DFT results

Crystal  Case  Method  Remark  Result
diamond (C)  substitutional Fe (Fe_C), 1 × 10²⁰ neutral defects per cubic centimeter  HSE06 (partly with r2SCAN force constants) + T-matrix and Boltzmann transport  the same calculation in r2SCAN missed its lab check; from a small supercell, whose images affect the defect strongly  lattice thermal conductivity at 300 K (free paths limited by boundaries to 20 nm) 64.4 W/(m K); lattice thermal conductivity at 300 K (free paths limited by boundaries to 100 nm) 176 W/(m K); lattice thermal conductivity at 300 K (free paths limited by boundaries to 1000 nm) 346 W/(m K)
MgO  substitutional F impurity at the O site (F_O), q = +1, no scattering by free electrons or holes  PBEsol (partly with r2SCAN force constants) + T-matrix and Boltzmann transport  the same calculation in r2SCAN missed its lab check on dopants that give free carriers; the defect's scattering is probably a little low  lattice thermal conductivity at 300 K (1e17 defects/cm³) 54.2 W/(m K); lattice thermal conductivity at 300 K (1e18 defects/cm³) 54.2 W/(m K); lattice thermal conductivity at 300 K (1e19 defects/cm³) 53.6 W/(m K); lattice thermal conductivity at 300 K (1e20 defects/cm³) 49.2 W/(m K); lattice thermal conductivity at 300 K (1e21 defects/cm³) 33.9 W/(m K)
Si  interstitial Cl (Cl_i), charge state +1, free-carrier scattering neglected, defect concentration 1 × 10²⁰ cm⁻³  r2SCAN + T-matrix and Boltzmann transport  this method missed its lab check on dopants that give free carriers; rough, as an atom is too loosely held to be harmonic  lattice thermal conductivity at 300 K (with only the defect's force-constant change, as if it had no mass) 108 W/(m K)
β-SiC  interstitial Cu (Cu_i), charge state +1, free-carrier scattering neglected, defect concentration 1 × 10²⁰ cm⁻³  PBEsol (partly with r2SCAN force constants) + T-matrix and Boltzmann transport  the same calculation in r2SCAN missed its lab check on dopants that give free carriers; the defect's scattering is probably a little low; may not be converged in the phonon mesh  lattice thermal conductivity at 300 K (with only the defect's force-constant change, as if it had no mass) 309 W/(m K)